First-principles data

Compound	Symmetry	Case	Theory	Remark	Result
amorphous oxide of In and Ga in the atomic ratio 1:5	-	O atom (of those within 4 Å) whose 1s level changes most at an O vacancy (charge +2)	r²SCAN ΔSCF	not checked against measurements; a learned potential made the glass; some sites aren't minima in HSE06; most sites include a lasting rearrangement of the glass	1σ scatter in ΔE_B(O 1s) over 38 sites 0.63 eV
CH4* scission to CH3* + H* on Al-terminated Al3Ta (110) precovered by 8.6 CH3 nm⁻²	-	1.4 nm² cell	rev-vdW-DF2	this method missed its lab check on clean surfaces' barriers; the layer has a lower arrangement that the search missed; the layer rearranges into a higher form than its reference, and a lower one may exist	E_a from the adsorbed reactant 2.46 eV; saddle-point energy with respect to the gaseous reactant 2.32 eV; E_TS(covered) − E_TS(clean), both relative to the gas phase 0.78 eV
fluorinated anatase TiO2(101), with 10.3 F per nm²	-	reaction Ti* + 4 F* + 2 HI(g) → Ti vacancy + TiF2I2(g) + 2 HF(g) at a top Ti atom (originally bonded to 4 O and 2 F), 1.16 nm² cell	ωB97M-V//r²SCAN+rVV10	r2SCAN+rVV10 missed its lab check on which materials etch	overall reaction energy per removed atom 4.36 eV
4H-carborundum	-	C-site Cl next to Si-site vanadium, 4H polytype, charge +2, spin 1, on the quasi-cubic site of C and the quasi-cubic site of Si, about C3v symmetry, nucleus: C with 3 Si at 1.84 to 1.85 Å and 1 V at 1.98 Å, 1.98 Å from the atom with the most spin, mean of 3 alike	hybrid DFT (HSE06)	-	A_iso(¹³C) -10.6 MHz; dipolar ¹³C hyperfine coupling constant T (A∥ = a_iso + 2T) 1.66 MHz; local spin population from Voronoi analysis 0.002 electrons; site-projected net spin of s character (PAW sphere) -0.003 electrons; local p-channel spin population (PAW-sphere projection) -0.014 electrons
bare tetragonal W2N(001), of the β-Mo2N type	-	ordered monolayer of the thiol C12H26S (R-SH → RS* + ½ H2, R = dodecyl), 5.46 molecules per nm², 1 per cell	optB88-vdW on rev-vdW-DF2 geometries	not checked against measurements; the uncoated surface has a lower, rebuilt form	energy change per molecule on reaction of the gas with the uncoated surface (negative if energy is released) -3.57 eV
AlSb (F-43m) with Si on 3.12% of the Sb sites (5.4×10²⁰ cm⁻³)	-	periodic array of neutral dopants, at the undoped r2SCAN+rVV10 lattice, no spin-orbit coupling	HSE06 on r²SCAN geometries	not checked against measurements	folding-corrected band slope dE/dk at the Fermi surface relative to the undoped band's 1; unfolded spectral weight at the Fermi level 99 %; Si character of the band at the Fermi surface 2.2 %; projected weight of the undoped band on the atom to be replaced, at the Fermi surface 2.7 %
β-Si3N4(0001) with a NH2 coverage of 6.0 nm⁻² and a NH coverage of 6.0 nm⁻²	-	etch step (*N)2(*NH)SiF + HF(g) → (*N)2SiF2···*NH2 (HF adding across the Si-N back bond (to *NH), with a neighbouring group of the surface as the proton's relay), 1.50 nm² cell	ωB97M-V//r²SCAN+rVV10 with a CCSD(T) cluster correction	not checked against measurements	adsorption energy E_ads prior to reaction, with negative values for exothermic adsorption -0.64 eV
bare (10-10) facet of hexagonal wurtzite ZnO	-	C atom (in C2H6N; bonded to 3 H and N; one of 2 alike) of the adsorbed product of the step SiH(NMe2)3 → SiH(NMe2)2* + NMe2*, coverage 0.75 per nm²	r²SCAN ΔSCF on r²SCAN+rVV10 geometries	its lab check passed, but had no case like this; the product may have lower forms	E_B(C 1s) (adsorbate-free surface E_vac = 0, calibrated to one experimental line) 290.14 eV
alpha-cristobalite SiO2 (101) surface carrying 4.9 × 10¹⁴ single silanols/cm²	-	band of the Si-O stretch of OH bonded to Al and Si (one mode per cell) at the reacting site after the step O-SiMe3* + AlMe3 → O-AlMe2* + SiMe4 (earlier: SiMe3(NMe2) binds at O-H and loses NMe2 as HNMe2), 1.6 nm² cell	rev-vdW-DF2	not checked against measurements; the product may have lower forms; less sure, as it couples to atoms that were held	IR band intensity per simulation cell (electric field along the surface normal) 20 km/mol
B diffusion along the Σ19 (116)[1-10] symmetric tilt grain boundary in bcc W	-	-	DFT (r2SCAN)	this method missed its lab check	segregation energy relative to the most stable site in bulk W (negative = favourable) -4.13 eV
gaseous MoF5(hmds)	-	name: (bis(trimethylsilyl)amido)pentafluoromolybdenum	ωB97M-V//ωB97X-D3(BJ)	the ion is at best metastable	energy of the optimised cation relative to the vertically ionised molecule -0.80 eV
reaction Ir(EtCp)(chd)* → Ir(chd)* + (EtCp)* on Ir(111) precovered with 5.6 NH per nm²	-	1.61 nm² cell, chd: 1,3-cyclohexadiene	optB88-vdW//rev-vdW-DF2	the same calculation in rev-vdW-DF2 missed its lab check on clean surfaces' barriers; counts from the reactant's rearranged layer; the top may be too high, as its layer is in a higher form than the reactant's; the search may have missed a lower arrangement of the layer; the path may rise further; only an estimate, as no saddle converged	saddle-point energy with respect to the gaseous reactant 0.42 eV
F-decorated N vacancy close to the interface of Si3N4 on Si(001)	-	2.1 Å into the amorphous Si3N4 from interface 1	hybrid DFT (HSE06)	one site in one model	net spin moment, q = -2 0.00 Bohr magnetons; d(F–Si), shortest bond of the F atom, q = -2 1.614 Å; intrinsic atomic orbital (IAO) partial charge of F in charge state -2 -0.53 e
alpha-gallium mononitride	-	interstitial F next to interstitial F (F_i–F_i), charge -1, Cs symmetry, local vibrational mode: the 3rd highest of 4 found about its light atoms, shared by the defect's F and F, in a phonon gap	RPBE at r²SCAN's lattice	its lab check passed, but had no case like this	harmonic vibrational wavenumber 402 cm^-1
gaseous SiF3(NHtBu)	-	name: (tert-butylamino)trifluorosilane	binary-encounter-Bethe (BEB) theory on G0W0 levels//ωB97X-D3(BJ)	not checked against measurements	Maxwellian electron-impact ionization rate coefficient at T_e = 2 eV 1.9e-16 m³/s; Maxwellian electron-impact ionization rate coefficient at T_e = 3 eV 2e-15 m³/s; Maxwellian electron-impact ionization rate coefficient at T_e = 5 eV 1.6e-14 m³/s; Maxwellian electron-impact ionization rate coefficient at T_e = 10 eV 1e-13 m³/s
antiparallel bilayer of CdI2-type ZnBr2 with its upper layer shifted 5/12 of the cell's long diagonal from AbC CbA stacking	-	sites lettered from the bottom, anions in capitals, AbC AcB is at 1/3	r²SCAN+rVV10	not checked against measurements	stacking energy with respect to AbC AcB 6.19 meV per unit cell; perpendicular distance between facing atomic planes of neighbouring layers 3.351 Å; electrostatic potential jump from the vacuum below to the vacuum above 0.9 mV
CH4 on Ge(100)(2×1) with a single SH and a single H on each dimer, the SH groups aligned on one side of the row	-	coverage 0.78 per nm², intact	HSE06-D3//r²SCAN+rVV10	not checked against measurements	adsorption energy (negative if bound) -0.17 eV
Al7BN8	#8	B-site Cr (Cr_B), an ordered alloy	hybrid DFT (HSE06)	less sure for a partly filled d or f shell; the carriers may be the host's own; a charge may not be stable; the host's gap may be too narrow; this method missed its lab check	ε(1-/2-) − E_v 4.64 eV; E_c − ε(1-/2-) 0.40 eV
cyclo[CCHCHCHCH] adsorbed on the mixed Al/Cu termination of θ-CuAl2(101)	-	-	rev-vdW-DF2	-	d(C_ads–Al_surf), shortest 1.97 Å; d(C_ads–Cu_surf), shortest 2.19 Å; d_max(C-C) within the adsorbate 1.49 Å; maximum C-H bond length within the adsorbate 1.10 Å
near-interface As vacancy in Al2O3/In0.5Ga0.5As(110)	-	7.1 Å into the In0.5Ga0.5As from interface 1, the upper (110) face of In0.5Ga0.5As against Al2O3, at a site bonded to 2 Ga + 2 In, Fermi level at the VBM of In0.5Ga0.5As, against grey As	HISS	one site in one model; not checked against measurements	defect formation energy E_f for q = +1 2.48 eV; defect formation energy E_f for q = 0 3.44 eV; defect formation energy E_f for q = -1 4.13 eV
Fe_2 cluster on 1L-MoTe2	-	lowest form found, unreacted with the surface	HSE06+D3(BJ)//r²SCAN+rVV10	the same calculation in r2SCAN+rVV10 missed its lab check; an atom lies within the surface; rests on an intact structure that is metastable against reacting with the surface	average binding energy per atom of the supported cluster, free-atom reference (positive = bound) 1.72 eV
InP(110) surface carrying 12.2 adsorbed oxygen atoms per nm², with no adsorbates beforehand	-	1.47 nm² cell	r²SCAN+rVV10	a rebuilt layer, which a real surface needn't reach	mean Bader charge of added O bonded to 1 In and 1 P -1.50 e; mean O-In bond length for added O bonded to 1 In and 1 P 2.162 Å; mean length of the O–P bonds of added O bonded to 1 In and 1 P 1.525 Å
Ru(0001) surface with a 1/4 ML p(2×2) oxygen adlayer in hcp hollow sites	-	Cl atom (bonded to Ge, and to Ru of the surface) of intact adsorbed GeCl4, coverage 0.99 per nm²	PBEsol ΔSCF on r²SCAN+rVV10 geometries	not checked against measurements; at best metastable, as a reacted form is lower	Cl 2p3/2 binding energy shift relative to Cl bonded to Ge in gas-phase GeCl4 (work function of the adsorbate-free surface added) -1.70 eV
reactant complex of the gas-phase ligand exchange Ir(Me-amd)(CO)2 + Zn(C2H5)2 → Ir(C2H5)(CO)2 + Zn(Me-amd)(C2H5)	-	singlet; Me-amd: N,N'-dimethylacetamidinate	ωB97X-D3(BJ)	-	Ir–N separation for the bond that undergoes scission in the reaction 2.08 Å; Ir–N Mayer BO (bond cleaved in the reaction) 0.95; Zn–C separation for the bond that undergoes scission in the reaction 1.98 Å; Zn–C Mayer BO (bond cleaved in the reaction) 0.98; Ir–C distance (bond formed in the reaction) 3.72 Å; Ir-C MBO (bond formed on reaction) 0.00